Simulation summary

compound; case; theory; remark; result
low-cristobalite SiO2(101) with 4.9 single silanol groups per square nanometre; "reaction O-SiMe2(NMe2)* + O3 → O-SiMe(NMe2)(CH2-OOOH)* (oxidant's insertion; following O-H* + SiMe2(NMe2)2 → O-SiMe2(NMe2)* + HNMe2; the grafted Si is bonded to one O of the surface), 1.63 nm² simulation cell"; transition-state theory on HSE06-D3(BJ)//r2SCAN+rVV10; "not checked against measurements; an electron probably moves on adsorption; one determinant describes ozone poorly; the surface has already gained unpaired spins"; "base-10 logarithm of the rate constant (s⁻¹) at 100 °C, with the adsorbed state as the initial state 4.5; base-10 logarithm of the rate constant (s⁻¹) at 200 °C, with the adsorbed state as the initial state 6.4; base-10 logarithm of the rate constant (s⁻¹) at 300 °C, with the adsorbed state as the initial state 7.6"
4H-SiC(0001), with one H on each top Si atom; etch step (*C)3SiH + HF(g) + H2O(g) → (*C)3SiF + H2(g) + H2O(g) (HF replacing H, with H2O as the proton's relay), 0.98 nm² cell; transition-state theory on HSE06-D3(BJ)//r2SCAN+rVV10; "r2SCAN+rVV10 missed its lab check on barriers; on the hexagonally stacked one of this polytype's two terraces"; "log10 of the forward rate constant (s⁻¹) at 25 °C, starting from the adsorbed reactant -14.6; log10 of the forward rate constant (s⁻¹) at 250 °C, starting from the adsorbed reactant -4.1; log10 of the forward rate constant (s⁻¹) at 600 °C, starting from the adsorbed reactant 1.4"
Re(0001) with 1.0 F per nm² on its terrace; etch step *Re + *F → ReF(g) (the Re is an adatom, and takes F from the terrace), 1.05 nm² cell; transition-state theory on RPBE//r2SCAN+rVV10; "not checked against measurements; a higher saddle may lie on the way; the products lie above the transition state"; "log10 of the rate constant for crossing the barrier (in s⁻¹) at 25 °C 9.3; log10 of the rate constant for crossing the barrier (in s⁻¹) at 250 °C 10.8; log10 of the rate constant for crossing the barrier (in s⁻¹) at 600 °C 11.5"
otherwise H-covered Si(111); reaction Cl* + H* → HCl(g) (recombinative desorption) at two neighbouring top atoms (Ge-Cl and Ge-H), 1.15 nm² cell; transition-state theory on r2SCAN+rVV10; "this method missed its lab check on barriers; a state with two lone dangling bonds may have a lower, spin-polarized form; the products lie above the transition state; the saddle may be that of another motion"; "log10 of the rate constant in s⁻¹ at 400 °C -2.3; log10 of the rate constant in s⁻¹ at 600 °C 1.6; log10 of the rate constant in s⁻¹ at 800 °C 4.0; log10 of the rate constant in s⁻¹ at 1000 °C 5.7"
bare InN(10-10); reaction Ga (adatom) + In (top layer) → Ga (top layer) + In (adatom) (an adatom's exchange into the top layer), 1.61 nm² simulation cell; transition-state theory on HSE06-D3(BJ)//r2SCAN+rVV10; "not checked against measurements; its electronic state is in doubt"; "log10 of the rate constant in s⁻¹ at 400 °C 3.5; log10 of the rate constant in s⁻¹ at 550 °C 5.0; log10 of the rate constant in s⁻¹ at 700 °C 6.1"
otherwise H-saturated Si(001)(2×1) containing SB steps without rebonding; "reaction SiH2CH3* + H* → SiH2* + CH4(g) (elimination from an adsorbed fragment; the group's CH3 leaves with the other site's H) at two neighbouring atoms of a step's edge (Si-SiH2CH3 and Si-H), 4.73 nm² simulation cell"; transition-state theory on rev-vdW-DF2//r2SCAN+rVV10; not checked against measurements; "log10 of the rate constant in s⁻¹ at 400 °C -7.7; log10 of the rate constant in s⁻¹ at 600 °C -3.1; log10 of the rate constant in s⁻¹ at 800 °C -0.1; log10 of the rate constant in s⁻¹ at 1000 °C 1.9"
Ge(111):Cl (1 Cl per top Ge); etch step (*Ge)3GeCl + H2O(g) + H2O(g) → (*Ge)3Ge(OH) + HCl(g) + H2O(g) (H2O replacing Cl, with a second H2O as the proton's relay), lateral cell size: 1.25 nm²; transition-state theory on rev-vdW-DF2//r2SCAN+rVV10; "r2SCAN+rVV10 missed its lab check on barriers; a lower path may exist; the products lie above the transition state"; "log10 of the forward rate constant (s⁻¹) at 25 °C, starting from the adsorbed reactant -1.9; log10 of the forward rate constant (s⁻¹) at 250 °C, starting from the adsorbed reactant 2.7; log10 of the forward rate constant (s⁻¹) at 600 °C, starting from the adsorbed reactant 5.0"
fluorinated β-Ga2O3(010), with 11.6 F per nm²; "ligand transfer F* + AlCl(CH3)2 → Cl* + AlF(CH3)2, which hands Cl to a top Ga atom (originally bonded to 3 F and 2 O; already with 1 Cl in place of as many F), 1.37 nm² cell"; transition-state theory on rev-vdW-DF2//r2SCAN+rVV10; "r2SCAN+rVV10 missed its lab check on barriers; a higher saddle may lie on the way; the products lie above the transition state; the surface is metastable, as it has a lower form"; "base-10 logarithm of the forward rate constant in s⁻¹ at 150 °C, with the adsorbed state as the initial state 7.1; base-10 logarithm of the forward rate constant in s⁻¹ at 250 °C, with the adsorbed state as the initial state 8.2; base-10 logarithm of the forward rate constant in s⁻¹ at 350 °C, with the adsorbed state as the initial state 8.9"
GaAs(110) with OH on every surface Ga and H on every surface As, one per atom; reaction O-H* + HfCl4 → O-HfCl3* + HCl (first ligand exchange), 1.35 nm² simulation cell; transition-state theory on RPBE//r2SCAN+rVV10; "r2SCAN+rVV10 missed its lab check on barriers; the products lie above the transition state"; "base-10 logarithm of the rate constant (s⁻¹) at 100 °C, with the adsorbed state as the initial state 7.0; base-10 logarithm of the rate constant (s⁻¹) at 200 °C, with the adsorbed state as the initial state 8.3"
Ir(111) with 3.9 Cl/nm² on the terrace; etch step *IrCl2 + *Cl → IrCl3(g) (the Ir is an adatom, and takes Cl from the terrace), in-plane supercell area: 1.02 nm2; transition-state theory on rev-vdW-DF2//r2SCAN+rVV10; "not checked against measurements; the products lie above the transition state"; "log10 of the rate constant for crossing the barrier (in s⁻¹) at 25 °C 2.9; log10 of the rate constant for crossing the barrier (in s⁻¹) at 250 °C 6.8; log10 of the rate constant for crossing the barrier (in s⁻¹) at 600 °C 8.9"
hydroxylated monoclinic HfO2(001), with 7.6 bridging OH per nm²; etch step *Hf + *OH + HF(g) + H2O(g) → *Hf-F + H2O(g) + H2O(g) (HF turning OH into H2O, with H2O as the proton's relay), in-plane supercell area: 1.06 nm2; transition-state theory on ωB97M-V//r2SCAN+rVV10; "not checked against measurements; a lower path may exist; the barrier may be largely the molecule's release from another site; the products lie above the transition state"; "base-10 logarithm of the forward rate constant in s⁻¹ at 25 °C, with the adsorbed state as the initial state 10.7; base-10 logarithm of the forward rate constant in s⁻¹ at 250 °C, with the adsorbed state as the initial state 11.8; base-10 logarithm of the forward rate constant in s⁻¹ at 600 °C, with the adsorbed state as the initial state 12.3"
W(110) with 0.9 Cl/nm² on the terrace; etch step *WOCl + *Cl → WOCl2(g) (the W is an adatom, and takes Cl from the terrace), in-plane supercell area: 1.13 nm2; transition-state theory on r2SCAN+rVV10; "not checked against measurements; a higher saddle may lie on the way; a lower path may exist; the products lie above the transition state"; "log10 of the rate constant for crossing the barrier (in s⁻¹) at 25 °C -10.5; log10 of the rate constant for crossing the barrier (in s⁻¹) at 250 °C -0.4; log10 of the rate constant for crossing the barrier (in s⁻¹) at 600 °C 5.0"
bare AlN(10-10); reaction Mg (adatom) + Al (top layer) → Mg (top layer) + Al (adatom) (an adatom's exchange into the top layer), 1.23 nm² simulation cell; transition-state theory on RPBE//r2SCAN+rVV10; not checked against measurements; "log10(k/s⁻¹) from an intermediate at 1100 °C 7.5; log10(k/s⁻¹) from an intermediate at 1350 °C 8.3; log10(k/s⁻¹) from an intermediate at 1600 °C 9.0"
Pt(111) with 3.7 F/nm² on the terrace; etch step *PtF2 + *F → PtF3(g) (the Pt is an adatom, and takes F from the terrace), in-plane supercell area: 1.07 nm2; transition-state theory on r2SCAN+rVV10; "not checked against measurements; its electronic state is in doubt; the products lie above the transition state"; "log10 of the rate constant for crossing the barrier (in s⁻¹) at 25 °C -1.2; log10 of the rate constant for crossing the barrier (in s⁻¹) at 250 °C 4.8; log10 of the rate constant for crossing the barrier (in s⁻¹) at 600 °C 8.0"
InP(100)-(2×2), ending in P dimers with one H each; etch step *In + *PH + HF(g) + HF(g) → *In-F + *PH-H + HF(g) (HF splitting its H-F bond over In and PH, with a second HF as the proton's relay), 1.39 nm² cell; transition-state theory on HSE06-D3(BJ)//r2SCAN+rVV10; not checked against measurements; "base-10 logarithm of the forward rate constant in s⁻¹ at 25 °C, with the adsorbed state as the initial state -2.0; base-10 logarithm of the forward rate constant in s⁻¹ at 250 °C, with the adsorbed state as the initial state 4.2; base-10 logarithm of the forward rate constant in s⁻¹ at 600 °C, with the adsorbed state as the initial state 7.5"
clean silicon (001) 2×1 surface under an equibiaxial in-plane strain of −1.5%; reaction P (adatom) + Si (top layer) → P (top layer) + Si (adatom) (an adatom's exchange into the top layer), 2.29 nm² simulation cell; transition-state theory on r2SCAN+rVV10; not checked against measurements; "log10 of the rate constant in s⁻¹ at 400 °C 4.8; log10 of the rate constant in s⁻¹ at 600 °C 6.7; log10 of the rate constant in s⁻¹ at 800 °C 7.9; log10 of the rate constant in s⁻¹ at 1000 °C 8.7"
bare GaN(10-10) slab with one Sc replacing the nearest like top-layer atom that is not bonded to the active site; "reaction NH3(g) → NH2* + H* (dissociative adsorption; NH2 goes to the Ga atom and H to the N atom) at two bonded surface atoms (bare Ga and bare N), 1.32 nm² simulation cell"; transition-state theory on rev-vdW-DF2//r2SCAN+rVV10; "r2SCAN+rVV10 missed its lab check on barriers; the adsorbed state is at another site"; "base-10 logarithm of the rate constant (s⁻¹) at 700 °C, with the adsorbed state as the initial state 9.1; base-10 logarithm of the rate constant (s⁻¹) at 900 °C, with the adsorbed state as the initial state 9.9; base-10 logarithm of the rate constant (s⁻¹) at 1100 °C, with the adsorbed state as the initial state 10.4"
otherwise H-covered GaN(0001); reaction CH3* + H* → CH4(g) (recombinative desorption) at two neighbouring top atoms (B-CH3 and Ga-H), H on three top atoms in four, 1.05 nm² cell; transition-state theory on RPBE//r2SCAN+rVV10; r2SCAN+rVV10 missed its lab check on barriers; "log10(k/s⁻¹) from an intermediate at 700 °C 2.1; log10(k/s⁻¹) from an intermediate at 900 °C 4.0; log10(k/s⁻¹) from an intermediate at 1100 °C 5.4"
clean Si0.5Ge0.5(001)-2×1, strained to the lattice of Si (−2.0%); reaction P (adatom) + Si (top layer) → P (top layer) + Si (adatom) (an adatom's exchange into the top layer), 2.36 nm² cell; transition-state theory on RPBE//r2SCAN+rVV10; "not checked against measurements; one random arrangement of the alloy"; "log10 of the rate constant in s⁻¹ at 400 °C 6.0; log10 of the rate constant in s⁻¹ at 600 °C 7.7; log10 of the rate constant in s⁻¹ at 800 °C 8.7; log10 of the rate constant in s⁻¹ at 1000 °C 9.4"
GaN(10-10), with one OH on each top Ga and one H on each top N; etch step *Ga + *OH + HBr(g) → *Ga-Br + H2O(g) (HBr turning OH into H2O), 0.99 nm² cell; transition-state theory on HSE06-D3(BJ)//r2SCAN+rVV10; "not checked against measurements; a higher saddle may lie on the way; the saddle covers only a later part of the step"; "log10 rate constant for passage from the start of the path through the transition state (s⁻¹, T = 25 °C) 6.7; log10 rate constant for passage from the start of the path through the transition state (s⁻¹, T = 250 °C) 9.3; log10 rate constant for passage from the start of the path through the transition state (s⁻¹, T = 600 °C) 10.7"
clean Si(001)-2×1; reaction Sb (adatom) + Si (top layer) → Sb (top layer) + Si (adatom) (an adatom's exchange into the top layer), 2.36 nm² cell; transition-state theory on HSE06-D3(BJ)//r2SCAN+rVV10; "not checked against measurements; a bare dimer is flat rather than buckled in some state; its electronic state is in doubt; other bonds change too"; "log10 of the rate constant in s⁻¹ at 400 °C 0.1; log10 of the rate constant in s⁻¹ at 600 °C 3.2; log10 of the rate constant in s⁻¹ at 800 °C 5.1; log10 of the rate constant in s⁻¹ at 1000 °C 6.4"
amorphous InGaZnO4 with 6.9 OH/nm²; "reaction O-H* + O-MoO2Cl* → (O)2MoO2* + HCl (later ligand exchange; following O-H* + MoO2Cl2 → O-MoO2Cl* + HCl; the grafted Mo is bonded to one O and one OH of the surface), 1.16 nm² simulation cell"; transition-state theory on HSE06-D3(BJ)//r2SCAN+rVV10; "r2SCAN+rVV10 missed its lab check on barriers; one patch of a glass that a learned potential made; the products lie above the transition state"; "log10 of the rate constant in s⁻¹ at 100 °C 5.4; log10 of the rate constant in s⁻¹ at 200 °C 6.9; log10 of the rate constant in s⁻¹ at 300 °C 7.8; log10 of the rate constant in s⁻¹ at 400 °C 8.5"
bare anatase TiO2(101); "reaction MoO2Cl* → MoO2* + Cl* (further dissociation; following MoO2Cl2 → MoO2Cl* + Cl*; the grafted Mo is bonded to two O of the surface), 1.16 nm² cell"; transition-state theory on RPBE//r2SCAN+rVV10; not checked against measurements; "log10 of the rate constant in s⁻¹ at 100 °C -5.9; log10 of the rate constant in s⁻¹ at 200 °C -2.1; log10 of the rate constant in s⁻¹ at 300 °C 0.3; log10 of the rate constant in s⁻¹ at 400 °C 2.1"
2×1 H/Si(001) surface with one As atom dimerized with the first atom; reaction H* + H* → H2(g) (recombinative desorption) at neighbouring atoms of two dimers in one row (Si-H and Si-H), no H on As, 2.36 nm² surface cell; transition-state theory on r2SCAN+rVV10; this method missed its lab check on barriers; "log10 of the rate constant in s⁻¹ at 400 °C -3.1; log10 of the rate constant in s⁻¹ at 600 °C 0.8; log10 of the rate constant in s⁻¹ at 800 °C 3.4; log10 of the rate constant in s⁻¹ at 1000 °C 5.1"